Calculated properties

Task: estimate the r²SCAN+rVV10 result for silver(II) hexafluoroantimonate in P1̄, #2.
Answer: 4d orbital population per Ag atom (occupied states) 9.3, DOS-weighted average of E − E_VBM over occupied Ag 4d states -1.97 eV, 5s orbital population per Sb atom (occupied states) 0.6, DOS-weighted average of E − E_VBM over occupied Sb 5s states -7.77 eV, 5p orbital population per Sb atom (occupied states) 0.8 and DOS-weighted average of E − E_VBM over occupied Sb 5p states -4.37 eV